DFT results

| Crystal | Case | Functional | Remark | Result |
|---|---|---|---|---|
| amorphous InGaZnO$_4$ surface model (OH coverage = 6.9 nm⁻²) | band of the Ga-O stretch of OH bonded to Ga (the lower in wavenumber of 2 such; one mode per cell) at the reacting site before the step O-H* + Si(OEt)4 → O-Si(OEt)3* + EtOH, supercell cross-section 1.2 nm² | rev-vdW-DF2 | not checked against measurements; one small patch, and a learned potential made the glass | integrated IR absorption intensity per cell, polarised along the surface normal 9.8 km/mol |
| zinc-blende gallium arsenide | chlorine substitutional on arsenic, net spin moment: 1 μB for charge +1, 0 μB for charge 0 | DD-r2SCAN | one charge is never the lowest (negative U); one vibration describes it poorly; from an extrapolated curve; such values missed their lab check | S (q = +1, from the q = 0 geometry) 100 |
| tetragonal tin monoxide | pair made of a sodium substitutional on tin and a fluorine substitutional on oxygen, charge 0, atom: O with 3 Sn at 2.14 to 2.16 Å and 1 Na at 2.27 Å, 2.3 Å from the defect | r2SCAN ΔSCF | such values missed their lab check | O 1s binding energy shift with respect to the pristine bulk -0.32 eV; initial-state component of the oxygen 1s XPS chemical shift, referenced to the defect-free host -0.49 eV; core-hole screening component of the oxygen 1s XPS chemical shift vs. the defect-free crystal 0.17 eV |
| reaction Ru(cymene)(tmm)* → Ru(CH2C(CH)CH2)(cymene)* + H* on Ru(0001) precovered with 7.5 CO per nm² | 1.59 nm² cell, cymene: p-cymene, tmm: trimethylenemethane | harmonic transition-state theory on r2SCAN+rVV10//rev-vdW-DF2 | the same calculation in rev-vdW-DF2 missed its lab check on clean surfaces' barriers; a lower path may have been missed; any barrier to entering the layer is left out; may be too fast, as any rise to the separated fragments isn't counted | log10 γ (reaction probability per gas-phase collision with the surface, no blocking by the layer, 300 °C) 0.0 |
| 4H-silicon carbide | pair made of a phosphorus substitutional on carbon and a boron substitutional on carbon, 4H polytype, charge +1, spin 1/2, on the quasi-cubic site of C and the quasi-cubic site of C, about C1 symmetry, nucleus: B with 4 Si at 1.93 to 2.01 Å, part of the defect and with the most spin | hybrid DFT (HSE06) | in a test radical the isotropic part was over 25% off the all-electron value | smallest-magnitude principal value of the ¹¹B hyperfine tensor -10.4 MHz; intermediate-magnitude principal value of A(¹¹B) -11.6 MHz; largest-magnitude principal value of the ¹¹B hyperfine tensor 58.7 MHz; core-polarization contribution to the ¹¹B isotropic hyperfine coupling constant -30.6 MHz |
| a single In adatom at a B step (with a triangular microfacet) of Pt(111) | - | transition-state theory on r2SCAN+rVV10 with PBEsol's prefactor | this method missed its lab check on barriers; the slab's magnetism may be an artefact | hop frequency per pathway for crossing the descending step at 25 °C 4.6e+07 s⁻¹; hop frequency per pathway for crossing the descending step at 100 °C 3.5e+08 s⁻¹; hop frequency per pathway for crossing the descending step at 250 °C 3.5e+09 s⁻¹; hop frequency per pathway for crossing the descending step at 400 °C 1.3e+10 s⁻¹ |
| amorphous-phase In$_2$O$_3$ | O atom (bonded to 4 In at 2.12 to 2.17 Å), pristine, quenched model 6 | HSE06 on r2SCAN geometries | such values missed their lab check; a learned potential made the glass; the sign means little, as η is near 1 | ¹⁷O C_Q 1.86 MHz |
| aminated (001)-oriented monoclinic HfO$_2$ with surface densities of 3.8 nm⁻² for bridging NH$_2$ and 3.8 nm⁻² for bridging OH | surface Hf atom (bonded to 6 O, and to O of the adsorbate; 1.6 Å below the adsorbate-free surface's top heavy atom) beside reacted HCOOH (split into CHO2 (on Hf) and H (on N)), surface coverage 0.95 nm⁻² | HSE06 ΔSCF on r2SCAN+rVV10 geometries | its lab check passed, but had no case like this; the surface is metastable, as it has a lower form; its calibration, in a metal, may not carry over; other products may be lower; less sure for a transition metal in a compound | Hf 4f7/2 binding energy (referenced to the vacuum level of the adsorbate-free surface, calibrated to one measured line) 20.89 eV |
| Cl/Ge(100) at a coverage of 12.5 nm⁻² (substrate initially bare with p(2×2) buckled dimers) | recoil ejection of GeCl2 from the surface, 1.28 nm² cell, 0 K, one simulation of a 3.313 eV kick along the outward normal to the whole GeCl$_2$ unit, which is anchored by 2 Ge-Ge bonds and whose Ge sits 1.46 Å below the top atom | r2SCAN molecular dynamics | - | ΔE$_{pot}$ at 386.46 fs 2.65 eV; ΔE$_{pot}$ at 493.64 fs 2.39 eV; ΔE$_{pot}$ at 605.27 fs 2.48 eV |
| amorphous In-Ga-Zn oxide (In:Ga:Zn = 10:1:1) | O atom (bonded to 4 In; 2.63 Å from the defect) at two interstitial H from a split H2 (charge 0; as one H on metal and a hydroxyl; the metals nearest to either H are In at 1.9 Å, In at 2.0 Å, In at 2.5 Å, In at 2.6 Å and In at 2.7 Å) | DFT (r2SCAN) | not checked against measurements; a learned potential made the glass; with the core hole its sign may differ | O 1s BE shift (initial state only) vs. mean O BE of the defect-free film 0.13 eV; defect-induced initial-state shift in the O 1s binding energy of the same atom -0.17 eV |
| Si$_3$H$_8$* dissociation into SiH$_3$SiH$_2$SiH$_2$* and H* on Si-terminated NbSi$_2$(10$\bar{1}$2) with 16.9 preadsorbed Nb atoms per nm² | cell cross-section 1.53 nm^2 | rev-vdW-DF2 | this method missed its lab check on clean surfaces' barriers; the surface itself rearranges; the layer rearranges into a lower form than its reference; an adsorbed state may be short-lived; the layer is metastable; no saddle, as the path falls straight to the products; a reactant or product has no intact minimum; further bonds break past the saddle | maximum energy along the proposed path relative to the separately adsorbed products 2.64 eV |
| Y–O bond cleavage in Y(OH)F(H$_2$O)-OY(OH)$_2$(H$_2$O) (a cluster model of Y$_2$O$_3$) by HF together with H$_3$O⁺ in aqueous solution | pathway with the new ligand coordinating to the metal first, 3 additional explicit waters, preformed etchant complex at 1 mol/L | ωB97M-V/SMD//B3LYP-D4 | this method missed its lab check; the metal has fewer neighbors than in many solids, so may react far more easily than its film; the metal may hold too few waters; ωB97M-V's barriers on metals are below measured ones; forms with a further bridge, which can be much lower, were left out | Gibbs free energy barrier at 25 °C (largest rise from the reactants or any preceding minimum) 46.3 kJ mol⁻¹; lg(k/s⁻¹) per bond from Eyring theory at 25 °C and c(preassociated etchant) = 1 mol/L 4.7 |